First-principles data

1. Sr2IrCd (space group Cm): vdW-DF3-opt2 density of states within about 0.2 eV of the Fermi energy 0.710 states/eV per atom, Fermi velocity averaged over the Fermi surface 3.865 10⁵ m/s
2. Ag2Fe2TeS3 (space group C2): r²SCAN (remark: not the ground state; doubtful) density of states within about 0.2 eV of the Fermi energy 0.705 states/eV per atom
3. HfRhNiCu (space group Pmmm, no. 47), -0.8% equibiaxial strain in (001): GGA-PBEsol density of states within about 0.2 eV of the Fermi energy 0.299 states/eV per atom, Fermi velocity averaged over the Fermi surface 2.831 10⁵ m/s, ΔE vs. the undeformed cell 1.717 meV per atom, ⟨σ_∥⟩ (tension positive) -2.599 GPa
4. Hg4S2SeTe (space group Cm, no. 8), same cell size and shape as Pb4S2SeTe: GGA-PBEsol density of states within about 0.2 eV of the Fermi energy 0.135 states/eV per atom
5. WO2 (space group Fm-3m, no. 225), at 5 GPa: MS2 density of states within about 0.2 eV of the Fermi energy 1.473 states/eV per atom, Fermi velocity averaged over the Fermi surface 2.015 10⁵ m/s
6. AlZn3 (space group R-3m), -3% biaxial strain in the (0001) plane: r2SCAN-L density of states within about 0.2 eV of the Fermi energy 0.294 states/eV per atom, Fermi velocity averaged over the Fermi surface 13.62 10⁵ m/s
7. Zr2ZnGa3 (space group R-3m): GGA-PBEsol density of states within about 0.2 eV of the Fermi energy 0.515 states/eV per atom, Voigt–Reuss–Hill shear modulus 88.75 GPa, E_VRH 215.4 GPa, elastic stiffness c11 241.0 GPa, elastic stiffness c12 64.58 GPa, elastic stiffness c13 65.77 GPa
8. PdNiO2 (space group R-3m, no. 166), biaxially strained by +1% in the (0001) plane, cell otherwise fixed: r²SCAN density of states within about 0.2 eV of the Fermi energy 0.595 states/eV per atom, Fermi velocity averaged over the Fermi surface 3.051 10⁵ m/s, ΔE vs. the undeformed cell 2.642 meV per atom, ⟨σ_∥⟩ (tension positive) 3.893 GPa
9. MgScCu2 (space group P63/mmc, no. 194), same cell size and shape as MgLaCu2: GGA-PBEsol density of states within about 0.2 eV of the Fermi energy 0.864 states/eV per atom
10. Cu2Pt3 (space group P-3m1, no. 164): GGA-PBEsol density of states within about 0.2 eV of the Fermi energy 1.433 states/eV per atom, elastic stiffness c11 249.5 GPa, elastic stiffness c12 229.1 GPa, elastic stiffness c13 143.4 GPa, elastic stiffness c33 340.4 GPa, elastic stiffness c44 36.23 GPa
11. In2AsSb (space group P4/nmm, no. 129): rMS-RPBEl density of states within about 0.2 eV of the Fermi energy 0.376 states/eV per atom
12. Zr6AuSn (space group Pm-3, no. 200): r²SCAN density of states within about 0.2 eV of the Fermi energy 0.552 states/eV per atom
13. SrYO4 (space group Cm, no. 8): PBEsol+SOC (remark: doubtful: a missing or small moment may come from starting with too little spin, or none) density of states within about 0.2 eV of the Fermi energy 0.977 states/eV per atom
14. Ti2SiGe3 (space group Amm2, no. 38), same cell size and shape as Mo2SiGe3: HSE density of states within about 0.2 eV of the Fermi energy 0.564 states/eV per atom
15. Mg2Co3Ga (space group R-3m, no. 166), -2% equibiaxial strain in (0001): r2SCAN+rVV10 density of states within about 0.2 eV of the Fermi energy 0.326 states/eV per atom, spin polarization P close to the Fermi level -25.85 %, largest local magnetic moment (spin contribution) 1.589 μB, ΔE vs. the undeformed cell 10.90 meV per atom, ⟨σ_∥⟩ (tension positive) -6.488 GPa
16. Ni2C (space group P-62m, no. 189), same cell size and shape as Ni2B: HSE density of states within about 0.2 eV of the Fermi energy 0.232 states/eV per atom
17. Cr4Ga (space group I4/m): r2SCAN+rVV10 density of states within about 0.2 eV of the Fermi energy 0.676 states/eV per atom
18. BaLa3Pd (space group Pm-3m): HSE density of states within about 0.2 eV of the Fermi energy 1.782 states/eV per atom
19. In (space group I4/mmm), +0.8% uniaxial strain along [110]: HISS density of states within about 0.2 eV of the Fermi energy 0.357 states/eV per atom, Fermi velocity averaged over the Fermi surface 18.71 10⁵ m/s
20. VNbWC3 (space group I4mm, no. 107), +1% uniaxial deformation along [100]: r2SCAN+SOC density of states within about 0.2 eV of the Fermi energy 0.462 states/eV per atom, ΔE vs. the undeformed cell 1.479 meV per atom, uniaxial stress σ (positive in tension) 4.642 GPa
21. Zr2S2SeTe (space group P3m1, no. 156): rev-vdW-DF2 density of states within about 0.2 eV of the Fermi energy 0.226 states/eV per atom
22. ScIrCo4 (space group F-43m, no. 216): HSE density of states within about 0.2 eV of the Fermi energy 0.474 states/eV per atom, spin polarization P close to the Fermi level -42.75 %, largest local magnetic moment (spin contribution) 2.121 μB
23. YCuAl5 (space group P4/mmm, no. 123): HSEsol density of states within about 0.2 eV of the Fermi energy 0.270 states/eV per atom
24. TaNbCu3Al3 (space group P4mm, no. 99): r²SCAN density of states within about 0.2 eV of the Fermi energy 0.477 states/eV per atom